magnesium manganese oxide (Mg$_3$Mn$_9$O$_{16}$) (space group C2) by PBE+U → net spin moment 0.18 Bohr magnetons per atom
vanadium molybdenum chloride (VMoCl$_6$) (space group P$\bar{3}$1m) by rVV10 → net spin moment 0.45 Bohr magnetons per atom
thallium nickel iron fluoride (TlNiFeF$_6$) (space group C2/c) by PBE+U → net spin moment 0.00 Bohr magnetons per atom
Ba2 Fe1 O6 Sn1 (space group P4/mmm, #123) by DFT (PBEsol) → net spin moment 0.36 Bohr magnetons per atom
Ni$_9$Pt$_2$Co intermetallic (space group P4/mmm) by DFT (PBEsol) → net spin moment 0.70 Bohr magnetons per atom
hafnium zirconium vanadium oxide (HfZr$_2$VO$_8$) (space group Pmm2) by HSE06 hybrid DFT → net spin moment 0.08 Bohr magnetons per atom
Mn$_3$Rh$_3$Sn$_2$ intermetallic (space group P4mm) by LAK → net spin moment 1.56 Bohr magnetons per atom
LaGd$_3$O$_4$Cl$_4$ (space group Amm2) by PBE+U → net spin moment 0.00 Bohr magnetons per atom